Simulation summary

When *SiCl2(CH3)2 → *SiCl(CH3)2 + *Cl over W(110) is calculated with harmonic transition-state theory on RPBE//rev-vdW-DF2, the log10 of the reverse reaction rate per site in s⁻¹ at unit coverages and 300 °C is -5.9 and the log₁₀ of the surface reaction probability per collision from the gas phase at 300 °C is -13.2.
When *Ir(CH2CHCH2)(CO)3 → *Ir(CH2CCH2)(CO)3 + *H over Ir(111) is calculated with harmonic transition-state theory on optB88-vdW//rev-vdW-DF2 (remark: the same calculation in rev-vdW-DF2 missed its lab check on barriers; the barrier may be far too high, as the path may not begin at the reactant's lowest pose; it probably has a faster way to split), the log10 of the reverse reaction rate per site in s⁻¹ at unit coverages and 300 °C is 5.6 and the log₁₀ of the surface reaction probability per collision from the gas phase at 300 °C is 0.0.
We ran harmonic transition-state theory on rev-vdW-DF2 on the elementary step Ru(PF3)2* + * → Ru(PF3)* + PF3* on Ru(0001) (remark: this method missed its lab check on barriers; a bond is so stretched that an adsorbate may be little more than its pieces; a ligand is bound by another atom than usual; an earlier saddle may be higher) and found that its log10 of the reverse reaction rate per site in s⁻¹ at unit coverages and 300 °C is 4.0.
We ran harmonic transition-state theory on RPBE//rev-vdW-DF2 on the reaction Al(acac)(CH3)2* → Al(acac)(CH3)* + CH3* on Rh(111) (acac: acetylacetonate) and found that its log10 of the reverse reaction rate per site in s⁻¹ at unit coverages and 300 °C is 8.6 and its log₁₀ of the surface reaction probability per collision from the gas phase at 300 °C is -12.8.
We ran harmonic transition-state theory on RPBE//rev-vdW-DF2 on surface decomposition of N(CH3)3* to CH3N(CH2)CH3* + H* on the Al termination of Al3Ta(110) (remark: a lower minimum than the products' lies just after the saddle) and found that its log10 of the reverse reaction rate per site in s⁻¹ at unit coverages and 300 °C is 2.6.
When SiClI2* dissociation to SiI2* + Cl* on the CoSi2(110) surface exposing both Co and Si is calculated with harmonic transition-state theory on optB88-vdW//rev-vdW-DF2 (remark: the same calculation in rev-vdW-DF2 missed its lab check on barriers; an adsorbate has partly split), the log10 of the reverse reaction rate per site in s⁻¹ at unit coverages and 300 °C is 9.9.
We ran harmonic transition-state theory on rev-vdW-DF2 on the reaction Co(Me-amd)* → Co(CH3NC(CH3)NCH2)* + H* on Al/Co-terminated CoAl(110) (Me-amd: N,N'-dimethylacetamidinate) (remark: this method missed its lab check on barriers; the program warned about an electronic state) and found that its log10 of the reverse reaction rate per site in s⁻¹ at unit coverages and 300 °C is 3.2.
We ran harmonic transition-state theory on optB88-vdW//rev-vdW-DF2 on the reaction CH3N(CH)CH3* → CH3N(C)CH3* + H* on Co(0001) (remark: the same calculation in rev-vdW-DF2 missed its lab check on barriers) and found that its log10 of the reverse reaction rate per site in s⁻¹ at unit coverages and 300 °C is 5.1.